Calculated properties

ωB97M-V//r²SCAN+rVV10 gives the etch step (*O)SiF3 + HF(g) + NH3(g) → *OH + NH3(g) + SiF4(g) (HF breaking the last Si-O back bond, with NH3 as the proton's relay; once the site has reacted with 2 HF) on a-SiO2, surface OH number density = 4.1 per nm² (site with one Si atom initially bonded to three F (1.57, 1.57, 1.57 Å) and one O (1.59 Å), 1.45 nm² surface cell) (remark: r2SCAN+rVV10 missed its lab check on barriers; a higher saddle may lie on the way; a lower path may exist; one patch of a glass that a learned potential made; one site of one small amorphous model; the saddle covers only a later part of the step; the saddle may be that of another motion; the surface is metastable, as it has a lower form) an activation barrier from the start of the path of 0.97 eV and a maximum energy climb along the path through desorption, from any state to a later one of 1.76 eV.
RPBE//r²SCAN+rVV10 predicts that the etch step (*Ge)(*GeF)2GeF + NH3(g) → (*Ge)(*GeF)2Ge(NH2) + HF(g) (NH3 replacing F) on Ge(110) with every top Ge atom bearing a single F (1.36 nm² surface cell) (remark: r2SCAN+rVV10 missed its lab check on barriers) has a reaction barrier with respect to the adsorbed reactant of 0.84 eV, an apparent activation barrier relative to the separated reactants of 0.37 eV, an ETS − E_intermediate for the reverse step of 0.16 eV and a maximum energy climb along the path through desorption, from any state to a later one of 0.84 eV.
r²SCAN+rVV10 gives the reaction Si-H* + InMe3 → Si-InMe2* + CH4 (ligand exchange on a hydrogen-ended surface) on Si(110), with one H on each top Si atom (1.25 nm² cell) (remark: not checked against measurements) a ΔE‡ relative to the adsorbed reactants of 1.21 eV, a transition state energy ETS referenced to the non-interacting reactants of 0.76 eV, a transition-state energy relative to the adsorbed products of 2.09 eV and a largest energy rise from any state to any later state along the reaction coordinate, including product desorption of 1.21 eV.
HSE06-D3(BJ)//r²SCAN+rVV10 with a ωB97M-V cluster correction predicts that the etch step (*N)2(*NH)Si(OH) + HF(g) + NH3(g) → (*N)(*NH)SiF(OH) + *NH + NH3(g) (HF breaking the Si-N back bond (to *N), with NH3 as the proton's relay) on β-Si3N4(0001) with 6.0 OH and 6.0 NH per nm² (1.50 nm² cell) (remark: r2SCAN+rVV10 missed its lab check on barriers; a higher saddle may lie on the way; a proton is already shared or passed in the adsorbed state; the saddle covers only a later part of the step; the surface is metastable, as it has a lower form) has a reaction barrier measured from the adsorbed initial state of 1.50 eV and an overall activation barrier including desorption (largest uphill energy difference from any state to a later one) of 1.50 eV.